DFT results

formula  symmetry  method  magnetic moment per atom [μB/atom]
ScTaVB$_6$ (scandium tantalum vanadium boride)  P6mm  DFT (r2SCAN)  0.0